1. AuRh(SO4)2 (C2/m): r²SCAN shifted to the HSE06 gap theoretical absorption threshold measured from the band-gap energy 0.13 eV, threshold energy for direct absorption of 10 per micrometer 3.11 eV, direct-transition absorption coefficient α(589 nm) 0.00 per μm, ideal solar cell efficiency for a 0.5 μm thick absorber with direct absorption only 8.9 %
2. Ta₂Co₂InSb (I4̄2d): r2SCAN E_form -0.20 eV atom⁻¹
3. NaCuMnSe2S (Cmcm): r2SCAN Cu-3d N(EF) per eV per Cu atom 0.36, Mn-3d N(EF) per eV per Mn atom 0.21, Se-4p N(EF) per eV per Se atom 0.36, S-3p N(EF) per eV per S atom 0.49
4. Sc₆Ge₂SbS₃ (C2/m): r2SCAN ⟨q_Bader⟩(Sc) 1.63 e, ⟨q_Bader⟩(Ge) -1.85 e, ⟨q_Bader⟩(Sb) -1.54 e, ⟨q_Bader⟩(S) -1.51 e
5. Y₂HfO₅ (Pnma): r²SCAN shifted to the HSE06 gap refractive index for 589 nm light polarised parallel to the a-axis 1.95, refractive index at 589 nm for light polarized along b 1.95, n (E ∥ c, λ = 589 nm) 1.96
6. TiNb₃Ru₄ (P4/mmm): r2SCAN mean Bader basin volume V_Bader of Ti 9.1 Å3, mean Bader basin volume V_Bader of Nb 13.4 Å3, mean Bader basin volume V_Bader of Ru 18.7 Å3
7. Rb₂NaPuCl₆ (P2₁/c): r²SCAN+rVV10 shifted to the HSE06 gap n∞ 1.61, optical permittivity ε_opt 2.58, 589 nm refractive index 1.62, zero-frequency electronic birefringence Δn(0) 0.007, birefringence at 589 nm 0.008, Abbe coefficient 56
8. Eu₂Si₂O₇ (Pnma): r²SCAN shifted to the HSE06 gap n∞ 1.76, optical permittivity ε_opt 3.10, 589 nm refractive index 1.80, zero-frequency electronic birefringence Δn(0) 0.026, birefringence at 589 nm 0.032, Abbe coefficient 22
9. NiS₂ (R3̄m): r²SCAN+rVV10 CIE L* 78, color coordinate a* -1, CIELAB b* 6, chroma C* 6
10. Ta₃Sb (Pm3̄n): r2SCAN Ta-5d N(EF) per eV per Ta atom 0.37, Sb-5s N(EF) per eV per Sb atom 0.003, Sb-5p N(EF) per eV per Sb atom 0.019
11. Tl₃Al₁₃S₂₁ (Cm): r2SCAN hole effective mass mh* at 2° from [001] 5.2 m_0, hole effective mass along b 7.4 m_0
12. BaYAuTe₃ (Cmcm): r²SCAN+rVV10 m*_DOS (electrons) 1.0 m_0, effective density of states in the conduction band at 300 K 2.6e+19 per cm³, energy separation to the next conduction band 0.09 eV, hole effective mass 0.37 m_0, hole DOS effective mass 0.45 m_0, Nv at 300 K 7.5e+18 per cm³
13. Sc4ZrCo (C2/m): r²SCAN with spin–orbit coupling magnetic anisotropy energy density 0.067 MJ/m³, MCA energy 0.054 meV per magnetic atom
14. Pd₁₂Cu₆Al (R3̄): r2SCAN closest Pd–Cu contact distance 2.65 Å, shortest Pd–Pd distance 2.66 Å, closest Pd–Al contact distance 2.71 Å
15. CrRhIr (I4mm): r2SCAN unscreened plasma energy of the conduction electrons 5.11 eV, plasmonic FOM (−Re ε/Im ε) at 633 nm 0.33, absorptance averaged over the solar spectrum in the opaque limit 28 %, visible light transmission (VLT) through a 10 nm film 11 %, ⟨ε2^inter⟩ (800–2500 nm) 74
16. Mg₃VO₄ (P2/c): r²SCAN+U number of 3d electrons per vanadium atom in filled states 3.6, DOS-weighted average of E − E_VBM over occupied V 3d states -1.15 eV, number of 2p electrons per oxygen atom in filled states 5.4, DOS-weighted average of E − E_VBM over occupied O 2p states -4.95 eV
17. Ba₃Ag₂Al₉ (Immm): r2SCAN theoretical VBM–CBM gap 0.00 eV
18. Cu₅Zn (Cmmm): r2SCAN single-crystal elastic constant C44 80.8 GPa, single-crystal elastic constant C55 89.4 GPa, single-crystal elastic constant C66 89.4 GPa
19. Ca₂Ag₃AuAl₄ (P4̄m2): r2SCAN electronic density of states at the Fermi level N(EF) 0.41 per eV per atom
20. Sr₃Rh₂P (R3̄c): r2SCAN closest Rh–P contact distance 2.23 Å, closest Sr–Rh contact distance 3.16 Å
21. SrCaCuSb2 (Cmc21): r²SCAN+rVV10 V/N 28.1 A^3/atom
22. YNb₂Ru₅B₂ (Cmmm): r2SCAN CIE L* 80, color coordinate a* 0.00, CIELAB b* -1, chroma C* 1
23. Sc₃Ir₄Ga (R3̄m): r2SCAN number of 3d electrons per scandium atom in filled states 1.9, barycentre of the filled part of the Sc 3d band referenced to the Fermi energy -3.08 eV, number of 5d electrons per iridium atom in filled states 8.1, barycentre of the filled part of the Ir 5d band referenced to the Fermi energy -3.12 eV, number of 4s electrons per gallium atom in filled states 1.2, barycentre of the filled part of the Ga 4s band referenced to the Fermi energy -7.63 eV
24. La₃ScMg₂ (Cmmm): r2SCAN intraband plasma frequency 2.40 eV, Fermi velocity vF (rms) 2.38 ×10⁵ m/s, ρ0 × λ 21.8 ×10⁻¹⁶ Ω m², lowest free-carrier plasma energy 2.30 eV, maximum plasma frequency 2.49 eV, resistivity–mean free path product along the best axis 19.7 ×10⁻¹⁶ Ω m²
25. CuZn₄ (I4/m): r2SCAN shortest Zn–Zn distance 2.64 Å, closest Cu–Zn contact distance 2.65 Å
26. Ca₃TaO₆ (R3̄): r2SCAN single-crystal elastic constant C15 1.5 GPa
27. Cs₄PuO₅ (I4): r²SCAN+U number of 2p electrons per oxygen atom in filled states 4.8, DOS-weighted average of E − E_VBM over occupied O 2p states -1.98 eV
28. Pt₈Si₂B (C2/m): r2SCAN resistivity–mean free path product along the worst axis 12.1 ×10⁻¹⁶ Ω m²
29. Zr₂IrSi₂ (C2/m): r2SCAN ⟨q_Bader⟩(Zr) 1.49 e, ⟨q_Bader⟩(Ir) -1.97 e, ⟨q_Bader⟩(Si) -0.51 e
30. Ru₂ZnSi (Cmcm): r2SCAN closest Ru–Si contact distance 2.34 Å, closest Zn–Si contact distance 2.63 Å
31. C9H13ClCuN2O3 (P21): r²SCAN+rVV10 m*_DOS (electrons) 9.8 m_0, effective density of states in the conduction band at 300 K 7.7e+20 per cm³, splitting between the lowest CB and the next like-spin CB 0.00 eV, separation between the spin-up and spin-down conduction band minima 1.29 eV, hole effective mass 5.9 m_0, hole DOS effective mass 9.3 m_0
32. Zr2NiPdAg2In2 (P-4m2): r2SCAN unscreened plasma energy of the conduction electrons 3.53 eV, smallest principal Drude plasma energy ħω_p 3.43 eV, position of the lowest plasmon resonance 12.85 eV, absorptance averaged over the solar spectrum in the opaque limit 49 %, visible light transmission (VLT) through a 10 nm film 31 %, bandwidth of hyperbolic dispersion 0.00 eV